DFT results

compound  system  theory  remark  result
Si-N bond scission by aqueous NH3 in Si(OH)3-N(SiH3)2 (a model cluster for Si3N4)  3 extra explicit H2O, [etchant] = 1 M, associative pathway  ωB97M-V/C-PCM//B3LYP-D4  this method missed its lab check; ωB97M-V's Si-N barriers are far below those from measured etch rates  Δ‡G at 25 °C (greatest increase from the reactants or any preceding local minimum) 113.8 kJ mol⁻¹; log₁₀(k_TST/s⁻¹) per bond (25 °C, [etchant] = 1 M) -7.1
aqueous Si-N scission with HF as the etching species (Si(CH3)2(NH2)-NHSiH3 cluster for SiCN)  3 additional explicit water molecules, 1 M etchant, associative pathway, not the lowest path found  r2SCAN-D4/SMD//B3LYP-D4  this method missed its lab check; ωB97M-V's Si-N barriers are far below those from measured etch rates  Δ‡G at 25 °C (greatest increase from the reactants or any preceding local minimum) 71.9 kJ mol⁻¹
aqueous cleavage of the Si-O bond of Si(OH)2-O in the ring Si(OH)2O(Si(OH)2O) (a cluster model of strained SiO2) by acid hydrolysis with H3O⁺  3 additional explicit water molecules, 1 M etchant, associative pathway, not the lowest path found  ωB97M-V/C-PCM//B3LYP-D4  this method missed its lab check; probably too high, as the hydronium must stay beside the bond  Δ‡G at 25 °C (greatest increase from the reactants or any preceding local minimum) 72.9 kJ mol⁻¹
Si–H cleavage reaction of Si(OH)2F-H with OH⁻ in water  3 additional explicit water molecules, 1 M etchant, associative pathway, not the lowest path found  LC-ωPBE-D3(BJ)/SMD//B3LYP-D4  this method missed its lab check  Δ‡G at 25 °C (greatest increase from the reactants or any preceding local minimum) 61.1 kJ mol⁻¹
Si-N bond scission by aqueous HF in Si(OH)3-NHSiH3 (a model cluster for Si3N4)  3 extra explicit H2O, [etchant] = 1 M, associative pathway  r2SCAN-D4/SMD//B3LYP-D4  this method missed its lab check; ωB97M-V's Si-N barriers are far below those from measured etch rates  Δ‡G at 25 °C (greatest increase from the reactants or any preceding local minimum) 39.7 kJ mol⁻¹; log₁₀(k_TST/s⁻¹) per bond (25 °C, [etchant] = 1 M) 5.8
Ge-H oxidation of GeH(GeH3)2-H (Ge cluster model) by HOCl(aq)  3 extra explicit waters, c(etchant) = 1 mol/L, oxidation in one step  r2SCAN-D4/SMD//B3LYP-D4  this method missed its lab check; B3LYP-D4 and ωB97M-V disagree, so the saddle may be misplaced; ωB97M-V's barriers for Ge and SiGe are far above those from measured etch rates  Δ‡G at 25 °C (greatest increase from the reactants or any preceding local minimum) 66.2 kJ mol⁻¹; log₁₀(k_TST/s⁻¹) per bond (25 °C, [etchant] = 1 M) 1.2
the aqueous cleavage of the Al-F bond of [AlF(H2O)4-F]⁺ by F⁻  3 further explicit waters, etchant at 1 mol/L, a path on which the metal first binds the new group  ωB97M-V/SMD//B3LYP-D4  this method missed its lab check; ωB97M-V's barriers on metals are below measured ones  Δ‡G at 25 °C (greatest increase from the reactants or any preceding local minimum) 65.5 kJ mol⁻¹; log₁₀(k_TST/s⁻¹) per bond (25 °C, [etchant] = 1 M) 1.3
splitting of Si(OH)2F-OSiH3 (model cluster for SiO2) at its Si–O bond by the OH⁻ anion together with the N(CH3)4⁺ cation in aqueous medium  3 additional explicit water molecules, 1 M preassociated etchant, alternative associative pathway, not the lowest path found  ωB97M-V/C-PCM//B3LYP-D4  this method missed its lab check  Δ‡G at 25 °C (greatest increase from the reactants or any preceding local minimum) 55.2 kJ mol⁻¹
aqueous cleavage of the Si-H bond of Si(SiH3)(PH2)(OH)-H (a cluster model of silicon with phosphorus) by water  associative mechanism, in pure water, 3 extra water molecules treated explicitly  DLPNO-CCSD(T)/CBS//B3LYP-D4 plus ωB97M-V/SMD solvation  this method missed its lab check  Δ‡G at 25 °C (greatest increase from the reactants or any preceding local minimum) 110.7 kJ mol⁻¹; log₁₀(k_TST/s⁻¹) per bond (pure H₂O, 25 °C) -6.6
the aqueous cleavage of the P-O bond of PO(OH)2-OPO(OH)2 (a cluster model of phosphosilicate glass) by OH⁻  3 further explicit waters, etchant at 1 mol/L, an alternative to the lowest path found, direct path with no adduct  r2SCAN-D4/SMD//B3LYP-D4  this method missed its lab check  Δ‡G at 25 °C (greatest increase from the reactants or any preceding local minimum) 112.7 kJ mol⁻¹
B–O bond cleavage in B(OH)2-OSi(OH)3 (a borosilicate glass cluster model) by NH2O⁻ in aqueous solution  3 extra explicit H2O, [etchant] = 1 M, associative pathway  LC-ωPBE-D3(BJ)/SMD//B3LYP-D4  this method missed its lab check  Δ‡G at 25 °C (greatest increase from the reactants or any preceding local minimum) 50.9 kJ mol⁻¹; log₁₀(k_TST/s⁻¹) per bond (25 °C, [etchant] = 1 M) 3.9
aqueous Ge-O scission with HF as the etching species (GeCl2(OH)-OGeH3 cluster for GeO2)  3 extra explicit H2O, [etchant] = 1 M, associative pathway  r2SCAN-D4/SMD//B3LYP-D4  this method missed its lab check; the vibrations don't confirm a saddle  Δ‡G at 25 °C (greatest increase from the reactants or any preceding local minimum) 38.4 kJ mol⁻¹; log₁₀(k_TST/s⁻¹) per bond (25 °C, [etchant] = 1 M) 6.1